r²SCAN run on tetragonal (P42/nmc) Hf0.5Zr0.5O2 with La on 6.25% of the cation sites and compensating vacancies on 1.56% of the O sites, clamped to the polar phase's (111) plane at -1% biaxial strain, in its own lowest orientation, one quasi-random Hf15Zr15La2O63 cell (remark: the same calculation in r2SCAN+rVV10 missed its lab check; the tetragonal cell is distorted, and is tetragonal only on average) finished: film energy relative to the polar orthorhombic phase (Pca2_1) film = 8.8 meV per formula unit
B2GP-PLYP-D3(BJ)//ωB97X-D3(BJ) run on dissociative ionization of gaseous GeBr₂I₂ into GeBrI₂ + Br⁺ + 2 e⁻ by electron impact (remark: not checked against measurements) finished: 0 K thermochemical threshold energy = 14.64 eV
RPBE ΔSCF on r2SCAN+rVV10 geometries run on clean C54-TiSi₂(001) slab, surface Ti atom (bonded to 8 Si, and to Cl of the adsorbate; 0.1 Å above the adsorbate-free surface's top heavy atom) beside intact adsorbed AlMe2Cl, coverage = 0.64/nm2 (remark: its lab check passed, but had no case like this; the thin slab distorts; the surface is metastable, as it has a lower form; at best metastable, as a reacted form is lower) finished: XPS chemical shift of Ti 2p3/2 from the substrate component = 0.68 eV
ωB97X-D3(BJ) run on gaseous CuCl2⁺, singlet, rearranged, cation of: copper dichloride finished: Hirshfeld atomic charge of Cu = 0.66 e, partial charge per Cl atom (Hirshfeld) = 0.17 e
ωB97M-V//PBE0-D3(BJ) run on gas-phase reaction [TiEt4]2 → 2 TiEt4 (remark: not checked against measurements; the dimer is a loose pair) finished: Δ_dissH(298 K) = 20.8 kJ mol⁻¹, Gibbs energy change on reaction at 298 K and 1 bar = -39 kJ mol⁻¹, Gibbs energy change on reaction at 500 K and 1 bar = -85 kJ mol⁻¹, Gibbs energy change on reaction at 700 K and 1 bar = -130 kJ mol⁻¹
CCSD(T)//PBE0-D3(BJ) run on gas-phase reaction PMe2(NMe2) → PMe2 + NMe2 (remark: not checked against measurements) finished: reaction enthalpy for bond cleavage at 298 K = 292.8 kJ mol⁻¹
r2SCAN+rVV10//rev-vdW-DF2 run on Al/Ir-terminated IrAl(110) with an adlayer of N atoms, slab cell with a surface area of 1.02 nm² (remark: not checked against measurements; the surface itself rearranges; at best metastable in rev-vdW-DF2) finished: average formation energy per adsorbate at a coverage of 13.7 nm⁻², relative to gas-phase N₂ = 0.59 eV
LAK on r2SCAN geometries run on amorphous mixed oxide of indium, gallium and zinc in the atomic proportions 4:1:1, O atom (bonded to 2 In, 1 Ga and 1 Zn at 1.92 to 2.53 Å), non-defective cell, melt-quench realization 4 (remark: such values missed their lab check; a learned potential made the glass) finished: ¹⁷O C_Q = 2.76 MHz
PBE0-D3(BJ) run on gas-phase reaction SiMe3(NHiPr) → SiMe3 + NHiPr finished: r(Si-N), leaving ligand, reactant geometry = 1.724 Å, total Mayer-Wiberg bond order to the leaving ligand = 0.87, relaxed force constant of the cleaved bond, before cleavage = 396 N/m, q_Bader(leaving ligand) in the reactant = -0.79 e, electronic dissociation energy to frozen fragments = 427 kJ mol⁻¹
RPBE ΔSCF on r2SCAN+rVV10 geometries run on Ru(0001), with a quarter layer of O in hcp hollows (2×2), Zr atom (bonded to 4 N, and to O and Ru of the surface) of intact adsorbed Zr(NMe2)4, coverage 0.99 per nm² (remark: not checked against measurements; less sure for a transition metal in a compound) finished: core-level Zr 3d5/2 binding-energy shift (relative to Zr bonded to 4 N in gaseous Zr(NMe2)4, after adding the adsorbate-free surface's work function) = 0.08 eV
r²SCAN run on amorphous InGaZnO₄ with a low mass density of 5.24 g cm⁻³, Zn atom (bonded to 4 O; 3.74 Å from the defect) at an O vacancy (charge 0; the missing O was bonded to 1 In, 2 Ga and 1 Zn; nearest metals Zn at 1.7 Å, Ga at 1.8 Å, Ga at 1.9 Å, In at 2.5 Å and Zn at 3.7 Å) (remark: such values missed their lab check; a learned potential made the glass) finished: ⁶⁷Zn NQCC (C_Q) = 22.8 MHz, electric field gradient asymmetry parameter = 0.47
ωB97X-D3(BJ) run on transition state of the gas-phase reaction Mo(cyclo[CH2CHCHCHCHCHCH])(CO)2 + B(OH)(OSiH3)2 → MoH(cyclo[CH2CHCHCHCHCHCH])(OB(OSiH3)2)(CO)2, singlet path; second reactant: a molecular model of boron's hydroxyl; surface modeled: silica finished: modulus of the imaginary frequency ω‡ = 1141 cm-1, Hirshfeld charge of the first reactant fragment = 0.26 e
RPBE//r2SCAN+rVV10 run on H-precovered 4H-SiC(0001̄) surface with bilayer steps, bare only where the reaction needs open sites, reaction SiH2Cl* + H* → SiH2* + HCl(g) (elimination from an adsorbed fragment; the group's Cl leaves with the other site's H, and its Si atom bonds to that site) at an atom of a step's edge and the lower terrace's nearest (Si-SiH2Cl and C-H), in-plane supercell area 2.62 nm² (remark: not checked against measurements) finished: energy of reaction to the separated products = 1.46 eV, ΔE_rxn (adsorbed products, before desorption) = 1.47 eV, energy needed to release the adsorbed product into the gas phase = -0.01 eV
a mean-field microkinetic model on r2SCAN+rVV10//rev-vdW-DF2 (worse than guessing on published processes) run on thermal ALD of CoSi2 on Si-terminated CoSi2(111) from Co(EtCp)2, then SiH4, then H2, doses: 10 Pa for 2 s then 100 Pa for 10 s then 100 Pa for 10 s, with 5 s purges (remark: this model missed its lab check; growth from the precursor alone may be false; the model has no sink for the precursor's carbon, so any that stays limits growth; self-limited growth, with solid SiC favoured) finished: net areal density of Co atoms added per cycle at 400 °C = 0.81 atoms/nm², net areal density of Si atoms added per cycle at 400 °C = 1.6 atoms/nm²
r²SCAN run on Ge solute atom in the [001]-tilt Σ5 (310) symmetric grain boundary of bcc Mo, one Mo atom replaced by solute per 0.78 nm² of GB, 2.1 Å from the boundary plane (remark: this method missed its lab check) finished: E_seg vs. substitutional solute in bulk Mo (E_seg < 0: segregation favored) = -0.25 eV
transition-state theory on ωB97M-V//r2SCAN+rVV10 run on amorphous HfO₂ surface with an OH density of 6.7 nm⁻², reaction OH* + AcOH → OAc* + H2O (AcOH = acetic acid), 1.19 nm² surface unit cell, gas-phase pressure of 10 Pa (remark: not checked against measurements; one patch of a glass that a learned potential made; with estimated vibrations) finished: activation energy from the local Arrhenius slope for gaseous product desorption at 250 °C = 0.37 eV, base-10 logarithm of the product desorption rate constant in s⁻¹ at 250 °C = 12.4
ωB97M-V/SMD//B3LYP-D4 run on first intermediate in the aqueous cleavage of the Ge-O bond of GeCl2(OH)-OGeH3 (a cluster model of GeO2) by F⁻, 3 further explicit waters, etchant at 1 mol/L, associative path; at this point: adduct finished: Wiberg bond index of the Ge–O bond to the leaving group = 0.74, intrinsic atomic orbital partial charge on the central germanium atom = 1.47 e, IAO partial charge of the leaving oxygen atom = -0.91 e, Ge-F WBO (newly formed bond) = 0.46
rev-vdW-DF2 run on adlayer of hfac on Ir(211), 1.82 nm² cell, hfac: hexafluoroacetylacetonate finished: WF at 2.2 per nm² = 5.96 eV, average QTAIM (Bader) charge per adsorbate at 2.2 nm⁻² = -0.68 e, WF at 2.7 per nm² = 5.87 eV, average QTAIM (Bader) charge per adsorbate at 2.7 nm⁻² = -0.64 e
r²SCAN run on cubic ZrN in Fm3̄m, neutral nitrogen vacancy (V_N) (remark: not checked against measurements) finished: formation energy with the chemical potential set by N₂ = 3.48 eV
r2SCAN+rVV10//rev-vdW-DF2 run on CH3NCH2 adsorbed on Si/Ti-terminated Ti5Si3(0001) (remark: the same calculation in rev-vdW-DF2 missed its lab check on binding energies; run without spin, with rev-vdW-DF2's change with spin added; the program warned about an electronic state) finished: adsorption Gibbs free energy ΔG_ads(T, p) at T = 200 °C and p = 10 Pa, harmonic approximation = -1.71 eV, adsorption Gibbs free energy ΔG_ads(T, p) at T = 300 °C and p = 10 Pa, harmonic approximation = -1.43 eV, adsorption Gibbs free energy ΔG_ads(T, p) at T = 400 °C and p = 10 Pa, harmonic approximation = -1.15 eV
B2GP-PLYP-D3(BJ)//ωB97X-D3(BJ) run on electron-induced heterolytic cleavage NF₂Cl → NF₂⁺ + Cl⁻ in the gas phase (remark: not checked against measurements) finished: 0 K thermochemical threshold energy = 9.50 eV
PBEsol + Boltzmann transport with a constant mean free path run on tetragonal Ni₄YAs₂ in P4₂/mnm, structure optimized with r2SCAN (remark: the same calculation in r2SCAN missed its lab check) finished: 295 K Hall concentration (unsigned, from the mean Hall coefficient) = 5.64 ×10²² cm⁻³, μH/λ at 295 K (mean free path λ in nm) = 0.651 cm²/Vs
optB88-vdW//r2SCAN+rVV10 run on bare W(110), reaction [C5H14NSi]* + TaCl5 → Cl* + [C5H14NSi]TaCl4* at a full inhibitor layer of (dimethylamino)trimethylsilane (bound by SiMe3(NMe2) → SiC5H14N* + ½ H2; 2.0 per nm²), 1.48 nm² cell (remark: not checked against measurements; other bonds change too) finished: reaction energy with the products still adsorbed, referenced to the separated reactants = -1.79 eV
PBE0-D3(BJ)//ωB97X-D3(BJ) run on gaseous BiF2, name: bismuth difluoride (remark: not checked against measurements) finished: vertical ionization energy = 8.84 eV, adiabatic ionization energy (AIE) = 8.74 eV, E(neutral) − E(anion) with both at the neutral equilibrium geometry = 1.52 eV
transition-state theory on r2SCAN+rVV10 run on amorphous SiO₂ surface with an OH density of 4.1 nm⁻², reaction Mo(cht)(CO)3 → Mo(cht)(CO)2* + CO (Mo(cht)(CO)3 = tricarbonyl(cycloheptatriene)molybdenum) at a full inhibitor layer of bis(dimethylamino)dimethylsilane (bound by SiMe2(NMe2)2 + H* → SiC4H12N* + C2H7N; 2.1 per nm²), less one molecule per cell,, 1.45 nm² surface unit cell, gas-phase pressure of 10 Pa (remark: not checked against measurements; one patch of a glass that a learned potential made; the reference layer relaxed to a lower form; the separated products may be too high; the slab has a lower form; with estimated vibrations) finished: activation energy from the local Arrhenius slope for gaseous product desorption at 250 °C = 0.47 eV, log10 A (s⁻¹) for desorption of the gaseous product at 250 °C = 13.6, base-10 logarithm of the product desorption rate constant in s⁻¹ at 250 °C = 9.0
HSE run on vacant O site near the boundary between non-crystalline Al₂O₃ and non-crystalline In₃GaZn₂O₈, distance to interface 1 = 2.0 Å, in a-Al₂O₃, nearest neighbors 2 × Al, 1 × In (remark: one site in one model; one charge is only metastable; a nearby site is lower; a lower state of another sort isn't counted; includes a wider rearrangement of the stack; not converged with the cell's size; a lower structure may be missing; this method missed its lab check; includes rebonding) finished: vertical trap level ET − EV(a-In₃GaZn₂O₈) for charge +1 → +2 = 0.47 eV, reorganisation energy released in charge state +2 after vertical charge transition from +1 = 2.78 eV, mass-weighted distortion ΔQ (+2/+1) = 43.5 amu^½ Å
r2SCAN-D4/SMD//B3LYP-D4 with 12 explicit outer waters run on the aqueous equilibrium [Ge(HO2)(OH)4]⁻ + H2O2 ⇌ [Ge(HO2)2(OH)3]⁻ + H2O, ligand, in any protonation state: peroxide (remark: not checked against measurements, and ωB97M-V/SMD's mean absolute error on binding constants is 1.8 log units) finished: log Keq at 25 °C = 0.2
HSE run on orthorhombic ZrHfO₄ in Cmmm, bismuth-on-hafnium substitution (Bi_Hf) (remark: spin-orbit coupling matters here, and is left out; the host's gap may be too narrow; this method missed its lab check) finished: (1+/1-) defect level above the top of the valence band = 2.03 eV, (1+/1-) defect level below the bottom of the conduction band = 3.29 eV
ωB97M-V//ωB97X-D3(BJ) run on loss of Cl⁻ from AgCl(NH₃) on gas-phase electron attachment to leave neutral Ag(NH₃) (remark: not checked against measurements) finished: 0 K thermochemical threshold energy = 0.70 eV
transition-state theory on ωB97M(2)//PBE0-D3(BJ) with Lindemann falloff run on the gas-phase reaction Co(Me-amd)2 → Co(Me-amd)(CH3) + CH3NCNCH3, Me-amd: N,N'-dimethylacetamidinate (remark: the same calculation in ωB97M-V missed its lab check on main-group rates; the saddle lies below the separated products; a ground state's spin is unsure; a bond opens before this saddle, over an unknown barrier) finished: decadic logarithm of the maximum rate coefficient in s⁻¹ at 300 °C in 100 Pa of N₂ = -7.9
r2SCAN+rVV10 run on paired Al_Hf and V_O at the 180° DW on (010) in o-Hf₀.₅Zr₀.₅O₂ (Pca2_1), tetragonal pattern preserved, polar layers aligned, layered cation ordering along c, charge state +1, defect at (0, 0, 0) and (-0.25, -0.25, -0.25) in the nonpolar parent cell, 3-fold coordinated O site, one defect per 53 Å² of wall area, wall motion with O remaining inside its cation tetrahedron (remark: not checked against measurements) finished: DW migration barrier, defect-free, same wall area = 0.141 eV
r²SCAN run on zinc-blende AlP in F4̄3m, lanthanum-on-aluminum substitution (La_Al) (remark: this charge state isn't settled) finished: shortest La–P bond length, q = +2 = 2.77 Å, off-centre displacement of the La atom at charge +2 = 0.99 Å, shortest La–P bond length, q = +1 = 2.72 Å, off-centre displacement of the La atom at charge +1 = 0.80 Å, shortest La–P bond length, q = 0 = 2.69 Å, off-centre displacement of the La atom at charge 0 = 0.75 Å